Computed values

Ta on Si's site in diamond cubic Si in Fd-3m (charge 0, spin 1/2, about D2d symmetry, nucleus: Si with 4 Si at 2.36 Å, 8.04 Å from the atom with the most spin, mean of 8 alike) was studied in r2SCAN on HSE06 geometries, where its Voronoi spin population of the atom equals 0.001 electrons.